First-principles data

Within r2SCAN meta-GGA, YSc2Ga9 [P4/mmm] is found to have a states at the Fermi level of 0.41 per eV per atom.
Hf2Ni2Al [Cmmm] was studied in r2SCAN meta-GGA, where its energy of formation equals -0.53 eV/atom.